Computed values

formula & symmetry & system & theory & remark & result \\
\hline
monoclinic In$_{5}$N$_{2}$P$_{3}$ & #8 & - & BLYP & - & DOS near E$_{F}$ (about ±0.2 eV) 0.091 states/eV per atom \\
Ta3Mo & P4/mmm & - & r2SCAN & - & DOS near E$_{F}$ (about ±0.2 eV) 1.038 states/eV per atom \\
tetragonal AgTi & #129 & fixed TiCd cell & PBE & - & DOS near E$_{F}$ (about ±0.2 eV) 0.707 states/eV per atom \\
tetragonal SnNbPb$_{2}$O$_{6}$ & #123 & - & r2SCAN+rVV10 & - & DOS near E$_{F}$ (about ±0.2 eV) 0.361 states/eV per atom \\
δ-TiH2 & Fm-3m & - & PBEsol & doubtful: the average over energy may be far from the value at the Fermi level itself, and can even change the other way & DOS near E$_{F}$ (about ±0.2 eV) 0.562 states/eV per atom \\
tetragonal AgCu$_{2}$Ni & #123 & fixed NiCu$_{2}$Zn cell & PBEsol & - & DOS near E$_{F}$ (about ±0.2 eV) 0.512 states/eV per atom; highest spin magnetic moment among all atomic sites 0.000 Bohr magnetons \\
trigonal GaInSbCl & #156 & - & LDA & - & DOS near E$_{F}$ (about ±0.2 eV) 0.283 states/eV per atom \\
FeCoNi2B2 & Fmm2 & - & PBE & - & DOS near E$_{F}$ (about ±0.2 eV) 0.929 states/eV per atom; spin polarization near the Fermi level -36.15 %; highest spin magnetic moment among all atomic sites 1.839 Bohr magnetons \\